Calculated properties

Ga3W2Mo2Se11 (C2); r2SCAN+rVV10; volume: 22.6 Å³ per atom
As1 Ga1 Se1 (R$\bar{3}$m); r2SCAN+rVV10; bulk modulus: 30 GPa